According to PBEsol + defect scattering theory, O at a vacancy of Cu near Cu on Al's site in Cu2Al3 in P-3m1 (replacing one 1a Al atom) (remark: not checked against measurements) has a residual resistivity in the dilute limit (averaged over directions) of 29.0 μΩ cm per at.%. At the r2SCAN level, interstitial P (P_i) in cobalt aluminide (CoAl) in Pm-3m (most stable site, P next to 4 Co and 4 Al) (remark: run without spin, though r2SCAN would give the crystal moments) shows a shortest P-Co distance of 1.99 Å, a shortest P-Al distance of 2.11 Å and a distance of P from the nearest ideal Al site of 1.55 Å.